Compound; System; Functional; Remark; Energy of the adsorbed products relative to the separated reactants [eV]; Overall reaction energy, separated reactants to separated products [eV]
a-HfO2 with a surface OH coverage of 6.7 per nm²; "reaction O-[C2H6ClSi]* + Hf(NMe2)4 → O-Hf(NMe2)3* + [C2H6ClSi]NMe2 (Hf(NMe2)4 = tetrakis(dimethylamido)hafnium) at a full inhibitor layer of dichlorodimethylsilane (bound by SiMe2Cl2 + H* → SiC2H6Cl* + HCl; 3.3 per nm²), less one molecule per cell,, simulation cell cross-section 1.19 nm²"; ωB97M-V//r2SCAN+rVV10; "not checked against measurements; one patch of a glass that a learned potential made"; 0.07; -0.71